Computed values

Task: estimate the HSE06 hybrid DFT result for the (110) surface of Cs2RbAsF6 (Fm-3m) (6.6 Å film).
Answer: theoretical minimum direct band gap 5.199 eV

Q: What does HSE06 hybrid DFT give for TlCs₂Sb(010) (Imm2) (thickness t = 9.4 Å)?
A: The theoretical minimum direct band gap is 0.623 eV.

Q: What does TASK give for the (11-20) surface of LaCuS2 (P3m1) (6.1 Å film)?
A: The theoretical minimum direct band gap is 2.218 eV.

Q: What does HSE12s give for RbBaBr3 (Pmmn)?
A: The theoretical minimum direct band gap is 5.340 eV.

Q: What does DFT (PBEsol) give for the (001) surface of MgS2 (Pa-3) (6.1 Å film)?
A: The theoretical minimum direct band gap is 2.491 eV.

Q: What does HSE12+SOC give for GaInAsSb(110) (P222₁) (thickness t = 17.3 Å)?
A: The theoretical minimum direct band gap is 1.014 eV.

Task: estimate the HSE06 hybrid DFT result for Pb₂MgSSe₂(112̄0) (P3m1) (thickness t = 4.1 Å).
Answer: theoretical minimum direct band gap 3.091 eV

Task: estimate the HISS result for the (010) surface of CsRbTlBi (Imm2) (15.7 Å film).
Answer: theoretical minimum direct band gap 0.572 eV

Task: estimate the HSE03 result for the (100) surface of In4GaNAs4 (I-4) (18.2 Å film).
Answer: theoretical minimum direct band gap 0.932 eV

Task: estimate the HSE06@PBE result for the (110) surface of chalcopyrite AgGaS2 (I-42d) (12.0 Å film).
Answer: theoretical minimum direct band gap 2.747 eV
In experiments on bulk AgGaS2 (I-42d), the band gap is 2.62 eV (298 K).

Task: estimate the HISS result for a thin (001)-oriented layer of CaLiAs (≈8 Å thick, Ca → Sr substitution at the outermost Ca sites).
Answer: theoretical minimum direct band gap 0.919 eV

Task: estimate the HSE06 hybrid DFT result for ZnCd₄Se₅(112̄0) (R3m) (thickness t = 4.2 Å).
Answer: theoretical minimum direct band gap 2.848 eV

Q: What does HISS give for the (11-20) surface of SrCaAg2As2 (P-3m1) (4.5 Å film)?
A: The theoretical minimum direct band gap is 1.009 eV.

Task: estimate the HSEsol result for OsTaSb(110) (F4̄3m) (thickness t = 8.7 Å).
Answer: theoretical minimum direct band gap 0.578 eV

Q: What does HSE06 hybrid DFT give for Bi₂SeO₆(110) (Ccce) (thickness t = 10.7 Å)?
A: The theoretical minimum direct band gap is 4.107 eV.

Task: estimate the TASK result for a two-dimensional structure of PtHf₂Se₄Te₂ (Cm) (2-layer).
Answer: theoretical minimum direct band gap 0.822 eV